We ran SCAN on Cs3BiAs2F18 in P-3 (remark: doubtful: it includes the strain energy of another functional's geometry) and found that its energy of mixing from CsAsF6 and CsBiF6 in the R-3 structure is 4.760 meV/atom.

When Cs3Bi2AsF18 in P-3 is calculated with LDA, the energy of mixing from CsAsF6 and CsBiF6 in the R-3 structure is 2.328 meV/atom.